DFT results

Q: What does DFT (LDA) give for W3MoS7Se in P3m1 (remark: doubtful: it includes the strain energy of another functional's geometry)?
A: The formation energy per atom is -1.0 eV atom⁻¹.

Task: estimate the vdW-DF2 result for In5Al3N8 in P1 (remark: doubtful: it includes the strain energy of another functional's geometry).
Answer: formation energy per atom -0.6 eV atom⁻¹

Task: estimate the DFT-PBEsol result for Fe3CoPdNi7 in Pmm2.
Answer: formation energy per atom -0.1 eV atom⁻¹

Task: estimate the DFT-PBE result for ordered RbCl0.6Br0.4 in Immm (remark: doubtful: it includes the strain energy of another functional's geometry).
Answer: formation energy per atom -1.9 eV atom⁻¹

Q: What does DFT-PBE give for Ba3Zr2S4Te3 in I4mm?
A: The formation energy per atom is -1.5 eV atom⁻¹.

Task: estimate the DFT-PBEsol result for MgZnW2O8 in P2 (remark: doubtful: it includes the strain energy of another functional's geometry).
Answer: formation energy per atom -2.3 eV atom⁻¹

Task: estimate the SevenNet-l3i5 (machine-learned potential) result for ScY2AlO6 in R3.
Answer: formation energy per atom -3.3 eV atom⁻¹

Task: estimate the DFT (r2SCAN) result for Ba2ZrTiO6 in Fm-3m.
Answer: formation energy per atom -3.5 eV atom⁻¹

Task: estimate the DFT (r2SCAN) result for SnZnSeTe in P3m1.
Answer: formation energy per atom -0.4 eV atom⁻¹

Q: What does DFT-PBE give for SrPbZrHfO6 in I-4 (remark: doubtful: it includes the strain energy of another functional's geometry)?
A: The formation energy per atom is -2.9 eV atom⁻¹.

Q: What does MACE-MPA-0 (machine-learned potential) give for BaNi2AsBi in I4mm?
A: The formation energy per atom is -0.5 eV atom⁻¹.

Q: What does MACE-MPA-0 (machine-learned potential) give for CoRu3 in P-6m2?
A: The formation energy per atom is 0.1 eV atom⁻¹.

Q: What does LAK give for K2RbScCl6 in Fm-3m?
A: The formation energy per atom is -2.3 eV atom⁻¹.

Task: estimate the revPBE result for KCu3MnS4 in P-43m.
Answer: formation energy per atom -0.5 eV atom⁻¹

Task: estimate the DFT-PBEsol result for MgAgCdSn in F-43m.
Answer: formation energy per atom 0.0 eV atom⁻¹

Q: What does SevenNet-l3i5 (machine-learned potential) give for La6ZnAlC2 in P4/mmm?
A: The formation energy per atom is -0.2 eV atom⁻¹.

Task: estimate the r2SCAN+rVV10 result for Ga2NP in P3m1 (remark: doubtful: it includes the strain energy of another functional's geometry).
Answer: formation energy per atom -0.3 eV atom⁻¹

Q: What does PET-OMat-S+D3(BJ) (machine-learned potential) give for CsRbGe2I6 in P4/mmm?
A: The formation energy per atom is -1.1 eV atom⁻¹.

Q: What does DFT (LDA) give for CsCuS2 in Cmcm?
A: The formation energy per atom is -0.7 eV atom⁻¹.

Q: What does DFT (r2SCAN) give for YInN2 in Cm (remark: doubtful: it includes the strain energy of another functional's geometry)?
A: The formation energy per atom is -1.0 eV atom⁻¹.

Q: What does rev-vdW-DF2 give for CuO in P63mc?
A: The formation energy per atom is -0.6 eV atom⁻¹.
Experimentally, CuO (tenorite, C2/c) has a formation enthalpy of -157.3 kJ/mol (298 K).

Q: What does rev-vdW-DF2 give for ordered ZnS0.5Se0.5 in Amm2?
A: The formation energy per atom is -0.4 eV atom⁻¹.

Q: What does MS2 give for ordered Hf0.5Ti0.5Se2 in Cmmm (remark: doubtful: it includes the strain energy of another functional's geometry)?
A: The formation energy per atom is -1.1 eV atom⁻¹.

Q: What does DFT (LDA) give for SnC2O6 in C222?
A: The formation energy per atom is -1.3 eV atom⁻¹.